DFT results

## low-density amorphous structure of InGaZnO4 at 5.53 grams per cubic centimetre, O atom (bonded to 3 Ga; 2.99 Å from the defect) at interstitial H (charge -1; as H on metal; nearest metals Zn at 1.6 Å, Ga at 2.0 Å, Zn at 3.0 Å, Zn at 3.1 Å and In at 3.2 Å)
r2SCAN results
remark: such values missed their lab check; a learned potential made the glass; usually not the lowest form at this charge
¹⁷O C_Q: 5.79 MHz
quadrupolar asymmetry parameter ηQ: 0.24